Computed values

When V₂SSeTe₂ (space group P3m1) is calculated with DFT-PBEsol, the magnetization M is 0.25 μB/atom.

When Fe₂Co₂NiPd (space group P3m1) ((1,1) superlattice) is calculated with DFT-r2SCAN, the magnetization M is 1.73 μB/atom.

We ran DFT-PBE on Ni (space group Fm-3m) and found that its magnetization M is 0.59 μB/atom. In experiments on Ni (Fm-3m), the saturation moment per atom is 0.6 μB (bulk).

We ran DFT-PBE on FeCoPt (space group I4mm) and found that its magnetization M is 1.59 μB/atom.